Simulation summary

Within PET-MAD-S 1.6 (machine-learned potential), NaAgCdGeSe4 (I-4) (ε_[100] = -0.5%, uniaxial) is found to have a lowest optical phonon frequency at Γ (imaginary shown as negative) of 29.23 cm-1.

L12 TaCo3 (Pm-3m) was studied in MACE-MPA-0 (machine-learned potential), where its highest Γ-point phonon frequency of the simulation cell equals 253.4 cm-1.

Within r2SCAN-L, Ca2PdNiZn (Imm2) is found to have a density of states within about 0.2 eV of the Fermi energy of 0.469 states/eV per atom.

Within vdW-DF-cx, PtAuAl2 (Fm-3m) is found to have a mean atomic volume of 15.2 Å³ per atom.

Within HSE06, ZrNi6Al (P4/mmm) (4 GPa) (remark: without LO-TO splitting) is found to have an ω_max(Γ) of 337 cm-1.

Within r2SCAN+rVV10, K2CaMgAs2 (P-4m2) is found to have an enthalpy of formation of -0.92 eV/atom.

SrZn2O3 (Immm) (-1.5% (001) biaxial strain) was studied in rigid-ion Morse (force field), where its mean atomic volume equals 11.9 Å³ per atom.

V8Rh (I4/mmm) (ε_[001] = +1.2%, uniaxial) was studied in HSE06, where its theoretical VBM–CBM gap equals 0.00 eV.

Within optB88-vdW, CuAuSn (I4/mmm) (ε_[110] = +4.5%, uniaxial) (remark: doubtful) is found to have a strain energy of 6.103 meV per atom.

Within HSE06+D3(BJ), Hf2ZrS2Se4 (C2/m) (-1% (001) biaxial strain) is found to have a lowest optical phonon frequency at Γ (imaginary shown as negative) of 59.91 cm-1.

Pt2CoIn (P4/mmm) (lattice parameters set to Pt2AuIn values) was studied in HSE06 (remark: without LO-TO splitting), where its ω_max(Γ) equals 173 cm-1.

Within HSE03, Al3Ge (Fm-3m) is found to have a lowest optical phonon frequency at Γ (imaginary shown as negative) of 124.1 cm-1.

ScBiAs2O8 (Pnc2) was studied in r²SCAN, where its average ε∞ equals 4.536 and its static refractive index n(0) averaged over directions equals 2.130.

GaAlN2 (R3m) (6 GPa) was studied in HSE06, where its theoretical VBM–CBM gap equals 4.29 eV.

Within PBEsol, NaHgPS4 (I-4) (remark: doubtful: the cell is unstable against strain in DFT) is found to have an elastic stiffness c11 of 31.17 GPa, an elastic stiffness c12 of 18.29 GPa, an elastic stiffness c13 of 21.81 GPa, an elastic stiffness c33 of 28.20 GPa and an elastic stiffness c44 of -33.03 GPa.

Bi4As2Se3 (P-3m1) was studied in PET-MAD-S 1.6+D3(BJ) (machine-learned potential), where its enthalpy of formation equals -0.23 eV/atom.

Within r²SCAN, BeZnTeS (Cm) is found to have a density ρ of 4.669 g/cc, a mean nearest-neighbour (NN) spacing of 2.267 Å, a lattice constant a of 12.69 Å, a lattice parameter b of 3.902 Å, a cell length c of 6.828 Å and a β (conventional cell) of 99.92 °.

Within r²SCAN, Sr2YFeO6 (Fm-3m) (remark: not the ground state) is found to have a lowest optical phonon frequency at Γ (imaginary shown as negative) of -123.8 cm-1.

Within PBEsol, CdZn3O4 (R-3m) (remark: doubtful: the gap is so narrow that the bands may be inverted) is found to have a CBM effective mass of 0.15 mₑ.

Sn2GePb2 (R-3m) was studied in HSE06, where its theoretical VBM–CBM gap equals 0.00 eV.

Within LDA (VWN), WNbMo3 (R3m) is found to have a density of states within about 0.2 eV of the Fermi energy of 0.453 states/eV per atom.

Cr2SiMoC4 (P3m1) (lattice parameters set to Ti2SiMoC4 values) was studied in PET-OMat-S (machine-learned potential), where its lowest optical phonon frequency at Γ (imaginary shown as negative) equals 88.67 cm-1.

Within SevenNet-l3i5 (machine-learned potential), CaRhNiPb2 (I-4m2) (remark: doubtful: it relaxed to a cell whose proportions differ from the given one's by over 8%) is found to have a mean atomic volume of 23.0 Å³ per atom.

Ga2AlSb3 (P3m1) was studied in HSE06, where its theoretical lowest direct band-gap energy E_dir equals 0.960 eV.

Within HSE12s, Ti6IrPd (I4/mmm) is found to have a theoretical VBM–CBM gap of 0.00 eV.

AgZnGaAl2 (I4mm) (lattice parameters set to MgZnGaAl2 values) was studied in r2SCAN-L, where its density of states within about 0.2 eV of the Fermi energy equals 0.295 states/eV per atom.

trigonal barium silicide was studied in HISS, where its theoretical VBM–CBM gap equals 0.00 eV. Experiment gives BaSi2 (phase not stated) a band gap of 1.3 eV (approximate value).

Within r²SCAN, Cd2InPN4 (Pmn2_1) is found to have a mean atomic volume of 13.4 Å³ per atom.

LaHf2Ni (P4/mmm) was studied in PBEsol (remark: doubtful), where its average Fermi velocity equals 2.828 10⁵ m/s.

Within HSE06, platinum monosilicide (C2/m) is found to have a density of states within about 0.2 eV of the Fermi energy of 0.248 states/eV per atom and an average Fermi velocity of 12.51 10⁵ m/s.

Within r2SCAN+rVV10, Pb2BiNbO6 (P4/mmm) is found to have a density of states within about 0.2 eV of the Fermi energy of 0.192 states/eV per atom.

FrAgCu2Se2 (C2/m) was studied in PBEsol, where its enthalpy of formation equals -0.36 eV/atom.